[r²SCAN] tetragonal KTa8C8 (space group I4/mmm, #139): modulus of elasticity in shear = 99 GPa, Young's modulus E = 254 GPa
[r²SCAN] tetragonal Y2Pd5Si2 (space group P4/mmm, #123): modulus of elasticity in shear = 58 GPa, Young's modulus E = 152 GPa
[r²SCAN] triclinic Li7AlNb2O10 (space group P-1, #2): magnetic moment per atom = 0.00 μB/atom
[r²SCAN] Co2Ni9 (space group Cmcm): magnetic moment per atom = 0.94 μB/atom
[HSE06 with spin-orbit coupling where it matters] Sc2Ga4O9 (space group P63/mcm): conduction-band effective mass = 0.36 m_0
[r²SCAN] tetragonal KRh5P3 (space group P4/nmm, #129), He(i) center: He binding energy (one added atom) = -0.28 eV, volume change on inserting one He atom = 8.3 Å³, change in total magnetization of the cell upon insertion of one He atom = 0.00 μ_B
[r²SCAN] orthorhombic Zr3Ru12AlC4 (space group Cmmm, #65): compression modulus = 275 GPa
[r2SCAN+rVV10] Ba4CaHg2Si2 (space group I4/mcm): density ρ = 5.60 g/cm3, energy above the lowest-energy combination of other phases = 127 meV atom⁻¹, cohesive energy = 2.92 eV per atom, DOS(E_F) = 0.62 per eV per atom
[r²SCAN] L12 LaPb3 (space group Pm-3m): magnetic moment per atom = 0.00 μB/atom
[r2SCAN+rVV10] cubic Sc4C3(211) surface (space group I-43d, #220) (remark: may be polar): specific surface energy = 2.17 J/m2
[r2SCAN0] Sr3Y8CrF32 (space group P1): V/N = 13.4 Å3/atom
[r2SCAN+rVV10] rhombohedral Nb10S16F3 (space group R3m, #160): magnetic moment per atom = 0.00 μB/atom
[HSE] orthorhombic SrCa2Al6C6 (space group Pnma, #62): calculated band gap = 2.11 eV
[r2SCAN+U] BeCo35O36 (space group Pm): V/N = 11.8 Å3/atom
[r²SCAN] cubic LaYAl4 (space group F-43m, #216): magnetic moment per atom = 0.00 μB/atom
[r²SCAN] hexagonal AgTa4S8 (space group P6_3/mmc, #194): magnetic moment per atom = 0.00 μB/atom
[r²SCAN] TaGaAs (space group C2/m), (10-1) surface: specific surface energy = 1.07 J/m2
[r2SCAN+rVV10] tetragonal ordered In2Se2.5S0.5 (space group I-4m2, #119): ΔH_f = -0.67 eV per atom
[HSE] monoclinic Au2SiTe3 (space group Cc, #9): V/N = 29.3 Å3/atom
[r²SCAN] rhombohedral Ti11H4 (space group R-3m, #166), nonmagnetic calculation: density ρ = 4.41 g/cm3, cohesive energy = 4.24 eV per atom, DOS(E_F) = 0.657 per eV per atom
[r2SCAN+rVV10] tetragonal MgAs2 (space group I4_122, #98): compression modulus = 44 GPa
[r²SCAN] cubic Ni2Cu2Be3Si (space group Pn-3m, #224): modulus of elasticity in shear = 77 GPa, Young's modulus E = 203 GPa
[r2SCAN+U] Ba7PbCu4Ir4O24 (space group P2): ΔH_f = -1.77 eV per atom
[r2SCAN+rVV10] trigonal Na4Mg2Sn6B9N9Se16 (space group P3m1, #156): magnetic moment per atom = 0.00 μB/atom